DFT results

r2SCAN+rVV10 predicts that one Kr atom in amorphous-phase MgSiO3 (at one cell's bottleneck, in a ring of 3 Mg, 6 Si and 9 O atoms, centred 1.11 Å from the nearest atom of the undisturbed glass, closest contact Kr to O 2.61 Å) (remark: a learned potential made the glass; bonds of the glass change; a lower path may be missing) has a diffusion jump length λ of 1.5 Å, a maximum displacement of any glass atom between the initial and final states of the hop of 2.6 Å, an E_TS − E(shallower site) for that single hop at coarser settings of 0.48 eV and a barrier height of that single hop above the lower of its two minima, at coarser numerical settings of 1.34 eV.